Computed values

## Ir (space group Fm-3m), free-standing 0.77 nm thick (100) film, 4 atomic layers, with 6.7 N atoms/nm² adsorbed in an ordered layer on the top face, 300 K, current along [011]
PBEsol on rescaled r²SCAN geometries results
remark: not checked against measurements
ballistic conductance divided by width (Gb/W): 11.5 G₀/nm
Sharvin conductance per unit area: 1.16 ×10¹⁵ S/m²
specific ballistic conductance (G/A) divided by its bulk value: 0.568
(σ/τ)/(σ/τ)_bulk at equal constant τ: 0.392
ballistic conductance relative to the clean film along the same crystal direction: 0.517

## clean Ge(001)-(2×1) apart from the reaction site, reaction BH2* → BH* + H* (decomposition of an adsorbed fragment; the group's H moves to a surface Ge atom that is three or more bonds from its site, and its B atom bonds to a surface Ge atom that is two bonds from its site) at the two atoms of one dimer (Ge-BH2 and Ge-H), lateral cell area of 2.56 nm²
HSE06-D3(BJ)//r²SCAN+rVV10 results
remark: r2SCAN+rVV10 missed its lab check on barriers; a state with two lone dangling bonds may have a lower, spin-polarized form; the surface rearranged as it relaxed
forward reaction barrier, Ea,fwd: 2.14 eV
activation energy of the reverse reaction: 1.47 eV

## gaseous BaH, name: barium monohydride
ωB97M-V without VV10//ωB97X-D3(BJ) results
remark: not checked against measurements
static electronic polarizability (αxx + αyy + αzz)/3: 37.8 Å^3

## a-Ga-Zn-O (cation ratio Ga:Zn = 1:1), Zn atom (neighbours O at 1.93, 1.94, 1.96 and 2.28 Å; nearest metal Zn at 2.84 Å; 2.06 Å from the defect) at an O vacancy (charge +1; the missing O was bonded to 1 Ga and 3 Zn; nearest metals Zn at 1.9 Å, Zn at 2.0 Å, Zn at 2.1 Å, Ga at 2.1 Å and Ga at 3.2 Å)
HSE06 on r²SCAN geometries results
remark: a learned potential made the glass; this form is never the stable one in HSE06
s-channel spin population in the atom's projector augmented-wave sphere: 0.016 electrons
p-orbital spin population in the atom's PAW sphere: 0.017 electrons
on-site d spin population (PAW sphere): 0.006 electrons